First-principles data

Cl2OV (#44) | r2SCAN+U | average volume per atom 19.8 Å^3/atom
AlKTe2 (#140) | GGA-PBE | average volume per atom 33.6 Å^3/atom
AsBr2HO (#2) | r2SCAN+D4 | average volume per atom 23.8 Å^3/atom
Fe2MnSn (Cmcm) | r²SCAN | average volume per atom 14.6 Å^3/atom